Computed values

Pt$_3$SSe$_5$ [P31m], atomically thin sheet, layer count 3 by LDA (remark: doubtful) → electron affinity 5.17 eV
pyrite-type RuTe$_2$(001) surface, thickness t = 6.4 Å by r2SCAN → electron affinity 4.38 eV
ordered Ga$_{0.2}$Al$_{0.8}$As(100) surface [I$\bar{4}$], thickness t = 18.0 Å by PBE → electron affinity 4.19 eV
ordered W$_{0.5}$Mo$_{0.5}$Te$_2$ [C2/m], atomically thin sheet, layer count 2 by PBE0@PBE → electron affinity 3.15 eV
3R-MoSSe, atomically thin sheet, 1L by LDA (remark: doubtful) → electron affinity 3.64 eV
ordered GaSe$_{0.5}$S$_{0.5}$ [R3m], atomically thin sheet, 1L by HSE06@PBE (remark: doubtful) → electron affinity 3.35 eV
SnPb3O4 [I4mm], sheet, 1 layer by rev-vdW-DF2 (remark: doubtful) → electron affinity 2.22 eV
ordered Si$_{0.5}$Sn$_{0.5}$(100) surface [Imm2], 8.4 Å slab, dangling bonds saturated with H by PBEsol → electron affinity 3.50 eV
AuH$_4$Li$_3$O$_4$ [Cm], atomically thin sheet, layer count 2 by PBE0@PBE (remark: doubtful) → electron affinity 3.02 eV
Bi2TeSSe, sheet by PBEsol → electron affinity 4.93 eV
AsBiO$_4$(001) surface [I4$_1$/a], thickness t = 5.8 Å by PBE+D3 → electron affinity 4.22 eV
InAlN2 [I-42d], (110) surface, 10.0 Å film by PBE → electron affinity 4.24 eV
AsGa$_6$P$_3$Sb$_2$(100) surface [C2], thickness t = 6.1 Å by PBE+D3(BJ) → electron affinity 4.53 eV
ordered MoS$_{0.5}$Se$_{1.5}$ [C2/m], atomically thin sheet, layer count 2 by PBE0@PBE → electron affinity 3.17 eV
ordered Mg$_{0.5}$Zn$_{0.5}$O(010) surface [Pmc2$_1$], thickness t = 11.2 Å by HSE06@PBE → electron affinity 3.16 eV
ordered AlAs$_{0.5}$Sb$_{0.5}$(11$\bar{2}$0) surface [R3m], thickness t = 12.6 Å by HSE06 → electron affinity 4.10 eV